First-principles data

## rhombohedral MgAl2TiO6 (space group R3)
r2SCAN results
maximum e33 over all directions: 0.73 C/m²
effective d33 along the optimum direction: 3.0 pC/N
largest piezoelectric shear constant d: 6.2 pC/N
magnitude of dh: 1.6 pC/N
piezoelectric voltage constant g33 maximized over crystal orientation: 23.6 mV m/N
max. thickness-mode k²: 1.1 %

## monoclinic BiO2 (bismuth tetroxide) (space group C2/c), oxygen 1s core state, reference: IrO2, in space group 136
r2SCAN results
binding energy with respect to the top of the valence band: 527.62 eV
ΔBE: -2.38 eV
initial-state BE shift: -3.06 eV
screening contribution to the core-level shift: 0.69 eV